Compound; Symmetry; System; Theory; Result; lab value
Mg2Pd2In; P4/mbm; (201) surface; r²SCAN; "DFT-r2SCAN adsorption energy of atomic carbon 3.59 eV; r²SCAN adsorption energy of CH3 0.74 eV; atomic carbon adsorption energy minus CH3 adsorption energy from the r²SCAN meta-GGA 2.84 eV"; -
Zr2N2Te; C2/c, no. 15; -; HSE06; "calculated minimum direct energy gap 1.63 eV; calculated energy gap including spin-orbit interaction 1.46 eV"; -
GeSi5C6; P3m1, no. 156; -; r²SCAN; ε_elec from r2SCAN 6.75; -
Gd2MoO6; I41/acd; -; r²SCAN; "G 49 GPa; Young modulus 130 GPa"; -
(121) Bi2MgS4 surface; Pnma, no. 62; -; r²SCAN; surface energy 0.4 J/m²; -
ZnIn6Al2SnN10; P1; compare: mixture; PBEsol against the same mixture relaxed again; E(compound) − E(competing-phase mixture) in PBEsol 22 meV atom⁻¹; -
(110) TaNb11Si11B surface; Amm2, no. 38; -; GGA-PBEsol; surface energy 1.9 J/m²; -
Hf3InB4Bi; P3m1, no. 156; -; r²SCAN; "ρ 11.08 g/cm3; formation energy with respect to competing phases 70 meV atom⁻¹; energy of cohesion 6.11 eV per atom; DOS(EF) 0.16 per eV per atom"; -
La2ZrTe4Se; Pnma; -; r2SCAN+rVV10; cell volume per atom 29 Å^3/atom; -
(131) C49 zirconium disilicide surface; -; -; r²SCAN; E_vac − EF 4.3 eV; ZrSi2 (Cmcm): work function = 3.95 eV
RhAsSe; P213, no. 198; H_i defect; r2SCAN+rVV10, against HSE06's band edges; "donor level below the CBM 0.24 eV; acceptor level position above Ev 1.29 eV; deepest defect level measured from the nearest band edge 0.24 eV; E_f(H_i⁺, EF = E_VBM) 0.81 eV"; -
SrMg2As2; P-3m1, no. 164; -; HSE06 with spin-orbit coupling where it matters, at 300 K; HSE06 hole DOS mass 0.81 m_e; -